First-principles data

DD-RSH-CAM predicts that a substitutional Bi impurity at the Ge site in cristobalite-like germanium diselenide [I4̄2d] has a distance from the Bi atom to its nearest neighbour, Se (charge +1) of 2.63 Å, a displacement of the Bi atom from the lattice site (charge +1) of 0.44 Å, a distance from the Bi atom to its nearest neighbour, Se (charge 0) of 2.68 Å, a displacement of the Bi atom from the lattice site (charge 0) of 0.07 Å, a distance from the Bi atom to its nearest neighbour, Se (charge -1) of 2.71 Å and a displacement of the Bi atom from the lattice site (charge -1) of 0.55 Å.